crystal; symmetry; method; minimum optical phonon frequency ω_min at the Γ point (imaginary modes negative) [1/cm]
rubidium platinum hydride (RbPtH2); Cmcm, #63; DFT (PBEsol); 10.92
Cu3PS4; I-42m; DFT (PBEsol); 73.28